{"compound": "a-SiO2 with a surface Si-CH3 concentration of 4.1 × 10¹⁴ cm⁻²", "system": "etch step (*O)2Si(CH3)2 + HCl(g) → (*O)2SiCl(CH3) + CH4(g) (HCl replacing CH3), at the Si that starts bonded to O at 1.64, O at 1.65, C at 1.84 and C at 1.85 Å, whose 1.84 Å bond breaks, 1.45 nm² cell", "method": "r2SCAN+rVV10", "remark": "may include the release of crowding strain; one patch of a glass that a learned potential made; one site of one small amorphous model", "E_HOMO of the reacted slab (E_vac = 0, any gas product removed) [eV]": -7.52, "lowest unoccupied energy level of the slab relative to vacuum after the reaction step and removal of any gaseous product [eV]": -1.13, "Δμ_⊥ per cell (outward positive, post-step minus pre-step surface, any gas product gone) [e Å]": -0.01}